Simulation summary

SrAl2Se2Te2 (space group Cccm), neutral Se-on-Te antisite, 28-atom cell, from the pure elements
functional: PET-OMat-S (machine-learned potential)
defect formation energy: -0.72 eV

K₂AcBiSe₄ (space group P2/m), neutral selenium self-interstitial (Seᵢ), 32-atom cell, μ_i = μ_i(pure element)
functional: r2SCAN+D3(BJ)-ATM
remark: doubtful: it includes the strain energy of another functional's geometry
defect formation energy: 0.51 eV

Zr₂RuGa₃ (space group P6₃/mmc), neutral vacancy on the ruthenium sublattice (V_Ru), 36-atom cell, μ_i = μ_i(pure element)
functional: GGA-PBEsol
defect formation energy: 2.38 eV

AuBiO₂ (space group C2/m), neutral bismuth-on-gold antisite defect (Bi_Au) (site 2 of 2), 32-atom cell, μ_i = μ_i(pure element)
functional: GGA-PBEsol
remark: doubtful
defect formation energy: -0.13 eV